Zr2Pd9In (space group P4/mmm)
functional: DFT (r2SCAN)
real permittivity ε′ at 633 nm: 13
Im(ε) at 633 nm: 39

Mn5WNb4 (space group P4/mmm, tetragonal)
functional: DFT (r2SCAN)
real permittivity ε′ at 633 nm: 11
Im(ε) at 633 nm: 50

NiZr (space group Pmma, orthorhombic)
functional: DFT (r2SCAN)
real permittivity ε′ at 633 nm: 2.9
Im(ε) at 633 nm: 21

Pt8SrBaB2 (space group P6/mmm, hexagonal)
functional: DFT (r2SCAN)
real permittivity ε′ at 633 nm: 0.59
Im(ε) at 633 nm: 20